DFT results

## Cl2HgO2PbSn (Cm)
DFT-r2SCAN results
remark: doubtful: the cell and its end members may not have kept one structure
E_mix (ref. Pb2HgO2Cl2 and Sn2HgO2Cl2, both C2/m): -3.890 meV per atom